Calculated properties

At the r2SCAN ΔSCF on r2SCAN+rVV10 geometries level, an O atom (bonded to C; accepting an H bond from O; one of 2 alike) of intact adsorbed Mo(CO)6 on hydroxylated monoclinic HfO₂(1̄11) surface (2.3 terminal OH/nm², 2.3 bridging OH/nm²) (adsorbate coverage of 0.76 per nm²) (remark: its lab check passed, but had no case like this; a bond of the surface opens) shows an O 1s core-level binding energy (CLBE, from the surface's pre-adsorption vacuum level, aligned to one measured peak) of 538.38 eV, an E_B(O 1s) − E_B(substrate O 1s) of 3.17 eV, an initial-state part of BE(O 1s) − BE(substrate O 1s) of 2.65 eV and an O 1s final-state shift vs. the substrate line of 0.52 eV. According to GGA-PBEsol, Dy-doped wurtzite AlN with Dy on 33.3% of cation sites (fully relaxed Al₃₂Dy₁₆N₄₈ supercell, one special quasi-random structure) (remark: not checked against measurements) has a cell length a of 3.347 angstrom and a c lattice parameter of 5.177 angstrom. At the r²SCAN level, monoclinic (P21/c) ZrO2 with B on 6.25% of the cation sites and compensating vacancies on 1.56% of the O sites (stress-free, one quasi-random Zr30B2O63 cell) (remark: not checked against measurements) shows an energy difference from the polar Pca2_1 phase, E − E(Pca2_1) of -61.6 meV per formula unit. At the rev-vdW-DF2 level, atomic H adsorbed on Mo(110) precovered with 10.7 O per nm² (1.12 nm² cell) (remark: the layer rearranges into a lower form than its reference; the layer has a lower arrangement that the search missed) shows a net Bader charge of the adsorbate of -0.39 e, a work function shift upon adsorption of 0.07 eV and a maximum harmonic vibrational wavenumber of the adsorbate of 1330 1/cm. According to DD-PBE0 on HSE06 geometries, the Si_N–Hᵢ complex in beta-Si₃N₄ (No. 176) (charge +1, spin 1/2, on the N site with 3 Si at a mean 1.74 Å, about Cs symmetry, nucleus: Si with 4 N at 1.68 to 1.97 Å and 1 Si at 2.36 Å, 2.36 Å from the atom with the most spin) (remark: this charge is never the stable one) has a local spin population from Voronoi analysis of 0.128 electrons. At the PBE0-D3(BJ)//ωB97X-D3(BJ) level, the gas-phase ion-pair formation e⁻ + GeHEt3 → GeEt3⁺ + H⁻ + e⁻ (remark: not checked against measurements) shows a thermodynamic threshold energy at 0 K of 8.92 eV. According to optB88-vdW//r2SCAN+rVV10, the reaction MoO2Cl2 → MoO2Cl2* (between the inhibitors) at a full inhibitor layer of pivalic acid (bound by tBuCOOH → C5H9O2* + ½ H2; 3.9 per nm²), less one molecule per cell, on bare TiN(100) (1.78 nm² cell) (remark: not checked against measurements) has a ΔE, separated reactants → adsorbed products of -2.67 eV. At the TASK on r2SCAN geometries level, heavily titanium-doped ZnO (P63mc, 2.78% of the zinc replaced, 1.2×10²¹ dopant atoms/cm³) (periodically repeated neutral dopants, lattice constants fixed at the undoped r2SCAN values, no SOC) (remark: the same calculation in HSE06 missed its lab check; dopant states pin the Fermi level, so the carrier count is an estimate) shows a c-axis electron conductivity mass of the pristine host under equivalent rigid-band n-type doping of 0.506 m_e and a Drude effective mass transverse to the c axis of the dopant-free host with the same number of electrons in rigid bands of 0.527 m_e. According to B3LYP-D4/C-PCM, the second intermediate in the aqueous cleavage of the Si-Si bond of SiH2(SiH3)-SiH3 (a cluster model of silicon) by OH⁻ (3 further explicit waters, etchant at 1 mol/L, associative path; at this point: with the bond broken and a new group on the center) has a Si–Si distance to the leaving group of 4.164 angstrom, a new-bond length d(Si–O) of 1.662 angstrom and a bond angle between the newly attached and departing groups of 43 °. According to rev-vdW-DF2//r2SCAN+rVV10, the reaction Al* + F* + Ga(NMe2)3(g) → Al(NMe2)* + GaF(NMe2)2(g) at a top Al atom (originally bonded to 4 F and 2 O) on non-crystalline AlOF (rebuilt surface geometry, in-plane cell area 1.39 nm²) (remark: not checked against measurements; one site of one small amorphous model) has an energy change on ligand uptake of 0.05 eV. At the ωB97M-V//ωB97X-D3(BJ) level, the reaction AlH₂(NH₃)(g) + e⁻ → AlH(NH₃)⁺(g) + H⁻(g) + e⁻ (remark: not checked against measurements) shows a thermodynamic threshold energy at 0 K of 8.19 eV. According to PBEsol ΔSCF on r2SCAN+rVV10 geometries, an F atom (in C5H2F6O2; bonded to C; one of 6 alike) of reacted hexafluoroacetylacetone (enol) (turned into C6H5F6O2 (with CH3 from the slab, on Si)) on (101) surface of α-cristobalite SiO₂ bearing 2.4 trimethylsiloxy and 2.4 OH groups per square nanometer (adsorbate coverage of 0.61 per nm²) (remark: not checked against measurements; one of several forms of this termination; other products may be lower) has a F 1s core-level shift vs. C-bonded F lying 1.34 Å from its non-hydrogen neighbour in gaseous Hhfac of -1.43 eV. According to r²SCAN, an additional La atom in carbon-doped oxide (SiCOH) with one methyl per Si atom (q = +1 e, Fermi level in mid-gap, arithmetic mean over the global-minimum sites of the cells) (remark: not checked against measurements; the glass is a bond-switching model) has a heat of solution relative to bulk La of -0.39 eV and a solution energy relative to a free La atom of -4.32 eV. At the LC-ωPBE-D3(BJ)/SMD//B3LYP-D4 level, the aqueous oxidation of the Si-Si bond of SiH2(OH)-Si(GeH3)3 (a cluster model of SiGe) by peracetic acid (multistep oxidation in 1 M etchant with 3 extra explicit solvent waters) (remark: this method missed its lab check; in ωB97M-V/SMD it lies below a neighboring minimum, so is no barrier from that side) shows a free energy of TS1 with respect to the isolated reactants at 25 °C (Si–O formation with 2 H transfers) of 60.8 kJ mol⁻¹. At the PBEsol on rescaled r2SCAN geometries (VASP) level, Cd substituting for Au at an intrinsic stacking fault (ISF) on (111) in cubic Au (No. 225) (remark: not checked against measurements) shows a segregation energy at the site closest to the fault plane (negative = bound) of -0.054 eV. According to transition-state theory on optB88-vdW//r2SCAN+rVV10, the reaction Ru(EtCp)2 → C14H17Ru* + H* (by C-H scission; Ru(EtCp)2 = bis(ethylcyclopentadienyl)ruthenium) at a full inhibitor layer of acetylacetone (enol) (bound by Hacac → C5H7O2* + ½ H2; 2.5 per nm²), less one molecule per cell, on clean Ru(0001) surface (lateral cell area 1.57 nm², under 10 Pa of gas) (remark: not checked against measurements; with estimated vibrations) has an Arrhenius activation energy of the reaction from the adsorbed state at 250 °C of 0.59 eV, a decadic logarithm of the rate coefficient in s⁻¹ for reaction out of the adsorbed state at 250 °C of 7.1, a decadic logarithm of the reverse reaction rate constant, k in s⁻¹, at 250 °C of 8.0 and a log10 of the reaction probability at 250 °C of -0.7.